PBEsol+SOC run on Cs2MnF6 [P-3m1] finished: largest atomic spin magnetic moment = 2.694 μB, largest single-atom μ_orb (magnitude) = 0.024 μB
GGA-PBEsol run on CsK2MnSe4 [I-42m] finished: largest atomic spin magnetic moment = 1.836 μB
rMS-RPBEl run on TaMnRhPt [Pmmm], spins parallel finished: largest atomic spin magnetic moment = 3.116 μB
r2SCAN meta-GGA run on As2BaO8V [C2/m], +1% biaxial strain parallel to (001) finished: largest atomic spin magnetic moment = 0.992 μB, strain energy = 1.120 meV/atom, average in-plane stress (tensile positive) = 1.533 GPa
PBEsol+U run on LaNi2O6Ta [R3] finished: largest atomic spin magnetic moment = 1.761 μB
r2SCAN+rVV10 run on W2MoVTe8 [P3m1], +1.5% biaxial strain in the (0001) plane finished: largest atomic spin magnetic moment = 1.263 μB, strain energy = 5.121 meV/atom, average in-plane stress (tensile positive) = 2.081 GPa
r2SCAN meta-GGA run on wolframite-type iron(III) niobate, biaxially strained by +2% in the (001) plane, cell otherwise fixed finished: largest atomic spin magnetic moment = 4.132 μB, strain energy = 10.78 meV/atom, average in-plane stress (tensile positive) = 8.088 GPa
HSE06 hybrid DFT run on CoMnS4V [Cm], up-up-down magnetic order finished: largest atomic spin magnetic moment = 2.761 μB